First-principles data

At the PBE level, TaNb$_2$N$_3$ (C2/m, #12) (pressurized to 15 GPa) shows a density of states N(E) averaged over approximately E$_F$ ± 0.4 eV of 0.373 states/eV per atom. At the PW91 level, W2SeO9 (P4/mmm) (remark: doubtful) shows a density of states N(E) averaged over approximately E$_F$ ± 0.4 eV of 0.311 states/eV per atom. According to PW91, CoPdSi$_4$ (I4$_1$/amd, #141) has a density of states N(E) averaged over approximately E$_F$ ± 0.4 eV of 0.215 states/eV per atom. According to PBEsol, manganic phosphate (MnPO$_4$) (Cmcm, #63) (ε$_{biax}$ = +1% in the (001) plane) has a density of states N(E) averaged over approximately E$_F$ ± 0.4 eV of 0.144 states/eV per atom, a spin polarisation in the vicinity of the Fermi level of 99.75 % and a maximum spin magnetic moment on a single atom of 3.624 Bohr magnetons. According to WC, RuCo$_2$PtSi$_8$ (R3m, #160) has a density of states N(E) averaged over approximately E$_F$ ± 0.4 eV of 0.345 states/eV per atom. According to PBE, MgCu$_2$O$_3$ (Cmc2$_1$, #36) has a density of states N(E) averaged over approximately E$_F$ ± 0.4 eV of 0.842 states/eV per atom. At the LDA level, TiTaNbO$_6$ (C2/m, #12) shows a density of states N(E) averaged over approximately E$_F$ ± 0.4 eV of 0.343 states/eV per atom. According to r2SCAN+D3(BJ)+SOC, beta-pyrochlore CsOs$_2$O$_6$ (pressurized to 9 GPa) has a density of states N(E) averaged over approximately E$_F$ ± 0.4 eV of 0.531 states/eV per atom. At the r2SCAN+rVV10 level, Ir$_2$Al$_9$ (P2$_1$/c, #14) (uniaxially strained by -3.6% along [001], zero transverse strain) shows a density of states N(E) averaged over approximately E$_F$ ± 0.4 eV of 0.196 states/eV per atom. According to PBEsol, Cd3MnO4 (Pm-3m) (-3% uniaxial strain along [001]) has a density of states N(E) averaged over approximately E$_F$ ± 0.4 eV of 0.069 states/eV per atom, a maximum spin magnetic moment on a single atom of 4.387 Bohr magnetons, an E$_{strain}$ of 5.026 meV/atom and a σ$_{uniaxial}$ (tensile > 0) of -4.484 GPa. At the PBEsol level, Ni$_6$GeSi$_5$ (Pmm2, #25) (ε$_{biax}$ = -3.6% in the (001) plane) shows a density of states N(E) averaged over approximately E$_F$ ± 0.4 eV of 0.269 states/eV per atom and a mean in-plane stress σ$_∥$ (positive = tensile) of -11.82 GPa. According to LDA, Ti$_3$Nb$_3$C$_4$Si$_2$ (P3m1, #156) has a density of states N(E) averaged over approximately E$_F$ ± 0.4 eV of 0.401 states/eV per atom. According to PBE+rVV10L, HfZrN$_2$ (Amm2, #38) has a density of states N(E) averaged over approximately E$_F$ ± 0.4 eV of 0.250 states/eV per atom. At the r²SCAN level, Hf$_2$ZrTaSe$_8$ (P2/m, #10) (uniaxially strained by +1% along [010], zero transverse strain) (remark: doubtful) shows a density of states N(E) averaged over approximately E$_F$ ± 0.4 eV of 0.246 states/eV per atom. According to PBE, WMo2VS8 (Pmm2) has a density of states N(E) averaged over approximately E$_F$ ± 0.4 eV of 0.237 states/eV per atom. At the PBE level, CoWP (Pnma) (remark: doubtful: the average over energy may be far from the value at the Fermi level itself, and can even change the other way) shows a density of states N(E) averaged over approximately E$_F$ ± 0.4 eV of 0.636 states/eV per atom.